Within HSE06, an O vacancy with added 2 F near the interface of SiO2 on Si(001) (model 2) (0.8 Å into the Si from interface 1) (remark: one site in one model; not checked against measurements) is found to have an E$_{B}$ (positive = exothermic binding) from 2 atomic F, same charge 0 on both sides of the reaction of 8.73 eV, an E$_{b}$ relative to 2 isolated F atoms (E$_{b}$ > 0 if bound), E$_{F}$ at the valence band maximum of Si of 8.73 eV, a binding energy of 2 F atoms with respect to free atoms, positive for bound, Fermi level at the middle of the Si band gap of 8.73 eV and a dissociation energy into 2 free F atoms, Fermi level at the CBM of Si of 8.73 eV.
vacant N site near the boundary between Al$_{2}$SiO$_{5}$ and GaN(0001) (6.1 Å into the GaN from interface 2, the N face, (000-1), of GaN against Al2SiO5, at a site bonded to 4 Ga) was studied in HISS (remark: one site in one model; a metastable level in HSE06; not converged with the cell's size; an unsure charge correction; the same calculation in HSE06 missed its lab check), where its (+3/+2) charge transition level above the VBM of GaN equals 1.45 eV.